First-principles data

With PBEsol on r²SCAN geometries, we obtain for an interstitial W atom in a-SiC:H with 42% H (averaged over the lowest-energy site in each cell) (remark: not checked against measurements; the glass is a bond-switching model; an electronic state is unsure) a charge-state transition level (1+/0) referenced to the VBM of 0.37 eV.

With RPBE//rev-vdW-DF2, we obtain for the reaction Hf(CpH)(NH2)Cl2* → Hf(CpH)Cl2* + NH2* on Hf/N-terminated HfN(100) a barrier height from the adsorbed reactant to the transition state of 0.79 eV.

Calculations on a gain peak (mostly the symmetric B-H stretch of BH2 bonded to C and Si) in the infrared difference spectrum (after less before, reacting groups only, field normal to the surface, 20 cm-1 line width) of the step BH3(g) → BH2* + H* (at the two atoms of one dimer (bare Si and bare C)) on clean, 2×1-reconstructed (001) face of silicon (2.4 nm² surface cell) with r²SCAN+rVV10 (remark: the product may have lower forms) yield a harmonic normal-mode frequency of 2531 1/cm.

Calculations on an O atom (bonded to 2 Ga and 2 Zn; 2.79 Å from the defect) at an O vacancy holding one H (charge +1; as H on metal; the missing O was bonded to 1 Ga and 2 Zn; nearest metals Ga at 1.7 Å, Zn at 2.0 Å, Zn at 2.1 Å, Ga at 3.0 Å and Zn at 3.4 Å) in gallium zinc oxide (amorphous, 1 Ga per 2 Zn) with r2SCAN (remark: such values missed their lab check; a learned potential made the glass) yield an electric quadrupole coupling constant C_Q of the O-17 nucleus of 2.51 MHz and a η (EFG) of 0.36.